| compound | space group | case | method | volume [Å³ per atom] |
|---|---|---|---|---|
| Y₃PS₂ | C2/m | chemically ordered, Immm | r²SCAN | 21.7 |
| VRbBr₆ | F-43m | +4.5% axial strain in the [001] direction | PBEsol | 33.4 |